Simulation summary

We ran r2SCAN with HSE06's shift on melt-quenched amorphous Al₂₅.₅Ca₂₀O₄₆.₈N₇.₆ (remark: a learned potential made the glass) and found that its calculated Tauc gap is 4.633 eV and its n(633 nm) is 1.787.
We ran r2SCAN with HSE06's shift on amorphous Si14As9Te71S6 (remark: a learned potential made the glass) and found that its n(1550 nm) is 3.998.